DFT-HSE06 gives magnesium indium oxide (MgIn<sub>2</sub>O<sub>4</sub>) (space group Cmce, #64) a density of 6.122 g/cm³, a mean distance to the nearest neighbour of 2.050 Å, a lattice constant a of 5.657 Å, a lattice constant b of 11.39 Å, a lattice constant c of 5.353 Å and a mean distance from the In site to its 8 nearest neighbours of 2.583 Å. DFT-r2SCAN predicts that Bi<sub>3</sub>Sc<sub>4</sub>Se (space group Cmmm, #65) (ordering with Immm symmetry, 42% of pairs unlike) has a density of 7.203 g/cm³, a mean distance to the nearest neighbour of 2.909 Å, a lattice constant a of 8.343 Å, a lattice constant b of 11.77 Å and a lattice constant c of 4.158 Å. When Cu2FeSnS4 (stannite, I-42m) is measured, the density is 4.4 g/cm³ (mineral specific gravity). DFT-PBEsol predicts that CFTS (Cu<sub>2</sub>FeSnS<sub>4</sub>) (space group Fmm2, #42) has a density of 4.692 g/cm³, a mean distance to the nearest neighbour of 2.279 Å, a lattice constant a of 7.603 Å, a lattice constant b of 7.613 Å, a lattice constant c of 10.52 Å and a mean distance from the Cu site to its 4 nearest neighbours of 2.271 Å. DFT-r2SCAN predicts that N<sub>2</sub>TaW (space group P-3m1, #164) has a density of 15.62 g/cm³, a mean distance to the nearest neighbour of 2.206 Å, a lattice constant a of 2.873 Å, a lattice constant c of 17.53 Å and a mean distance from the W site to its 6 nearest neighbours of 2.196 Å. DFT-PBEsol gives La2Zn2SiGe (space group P-6m2) a density of 6.395 g/cm³, a mean distance to the nearest neighbour of 2.698 Å, a lattice constant a of 4.206 Å, a lattice constant c of 8.633 Å and a mean distance from the La site to its 12 nearest neighbours of 3.249 Å. DFT-r2SCAN gives Ge<sub>3</sub>Si<sub>7</sub> (space group Cm, #8) a density of 3.307 g/cm³, a mean distance to the nearest neighbour of 2.367 Å, a lattice constant a of 12.90 Å, a lattice constant b of 3.892 Å, a lattice constant c of 9.527 Å and a β of the conventional cell of 119.5 °. r2SCAN+rVV10 gives S<sub>3</sub>Se<sub>5</sub>Sn<sub>3</sub>Zr (space group P3m1, #156) a density of 5.194 g/cm³, a mean distance to the nearest neighbour of 2.645 Å, a lattice constant a of 3.763 Å, a lattice constant c of 24.46 Å and a mean distance from the Zr site to its 6 nearest neighbours of 2.637 Å. DFT-r2SCAN gives Pd2S (space group P63/mmc) a density of 8.517 g/cm³, a mean distance to the nearest neighbour of 2.456 Å, a lattice constant a of 3.503 Å, a lattice constant c of 8.985 Å and a mean distance from the S site to its 6 nearest neighbours of 2.456 Å.